Formula; Space group; System; Theory; Remark; Ionization potential [eV]
MgZnO2; P3m1; (10-10) surface, terminated by MgO over ZnO, from the bulk band edges; r²SCAN; -; 5.20
Na2UF6; P-3; (10-10) surface, terminated by a half-occupied layer of Na over 2 F, from the bulk band edges; r2SCAN+U; -; 5.20
TmN; Fm-3m; (110) surface, terminated by a half-occupied layer of TmN over TmN, from the bulk band edges; r²SCAN; 4f levels left out; 3.55
Al2TeO6; P4_2/mnm; (110) surface, terminated by 3 O over Al4Te2O6, from the bulk band edges; HSE06; -; 9.36
HgZn3Te4; Pmn2_1; (110) surface, terminated by ZnTe over Te, from the bulk band edges; HSE06; -; 5.45
Sr2ZnN2; I4/mmm; (001) surface, terminated by Sr over N, from the bulk band edges; HSE06; The ionisation energy lies outside the usual range, so it may be wrong; 2.13
half-Heusler ZrCoBi; -; (111) surface, terminated by Bi over Co, from the bulk band edges; HSE06; -; 5.01
Y2AlF9; P-3m1; (0001) surface, terminated by a half-occupied layer of F over Al, from the bulk band edges; r²SCAN; -; 11.45